Calculated properties

We ran r2SCAN+rVV10 on CaTe (P63/mmc) and found that its conduction-band effective mass is 0.50 m0.

When Pd7PtIn2Al2 (Pm) is calculated with DFT-r2SCAN, the volume per atom is 15.5 Å³ per atom.

When the HfNTe (001) surface (C2/m) (slab: large) is calculated with DFT-r2SCAN, the r2SCAN-calculated fluorine adsorption energy ΔE_F is 1.01 eV.

We ran DFT-r2SCAN on BaCaSn2 (Pmmn) and found that its magnetic moment is 0.00 μ_B/atom.

We ran G0W0 from r2SCAN, with the vacuum from r2SCAN on the La4Nd2O9 (0001) surface (P-3m1) (remark: about 0.4 eV less on a face of like energy; 4f levels left out) and found that its G0W0 ionization potential of the most stable surface is 6.72 eV and its one-shot GW electron affinity at the most stable facet is 0.82 eV.

When GaSn3I5BrCl3 (P-3) is calculated with HSE06+D3, the volume per atom is 36.4 Å³ per atom.

When ordered RbMgSb0.5As0.5 (P4mm) is calculated with DFT-r2SCAN, the volume per atom is 31.4 Å³ per atom.

When Ba3CrO5 (P4/mmm) is calculated with DFT-PBEsol, the theoretical VBM–CBM gap is 0.00 eV.

We ran DFT-r2SCAN on HfTaC2 (R-3m) and found that its r2SCAN electron-phonon resistivity at 300 K in the lowest-resistivity direction is 15.27 micro-ohm cm, its resistivity anisotropy ρ_max/ρ_min (r2SCAN) is 1.11, its phonon-limited resistivity at 77 K from the Ziman formula (r2SCAN) is 2.03 micro-ohm cm, its phonon-limited (1/ρ)(dρ/dT) at T = 300 K from r2SCAN is 0.440 % per K, its τ_Drude (300 K, r2SCAN) is 7.2 fs and its r2SCAN plasma frequency is 6.45 eV.

We ran band alignment in G0W0 (on r2SCAN's bands) on the rutile germanium oxide (100) surface and found that its ionization energy (G0W0) is 10.12 eV.

When Mg2SeF2 (I41/amd) is calculated with the study of doping limits (r2SCAN, against HSE06's band edges), the p-type Fermi level limit above E_v is 1.43 eV and the E_CBM − E_pin for n-type doping is -0.12 eV.

When ordered CoGa0.25Al0.75 (Im-3m) is calculated with DFT-r2SCAN, the volume per atom is 11.4 Å³ per atom.

When Zn2Ta2NF11 (I4/mmm) is calculated with DFT-HSE06, the theoretical smallest direct gap is 5.44 eV, the theoretical E_g (with SOC) is 5.27 eV, the crystal density is 4.69 g/cm³ and the energy above the convex hull of competing phases is -1 meV per atom.

When the NiCu11Ge3Sb (001) surface (P2_1/m) (spin-paired calculation) is calculated with DFT-r2SCAN, the γ_surf is 0.87 J/m2.

We ran DFT-r2SCAN on the YCu2 (10-11) surface (P6/mmm) and found that its E_ad (intact CH4, r2SCAN) is -0.16 eV.

We ran r2SCAN+U on NbWO5 (C2/m) and found that its theoretical smallest direct gap is 1.34 eV.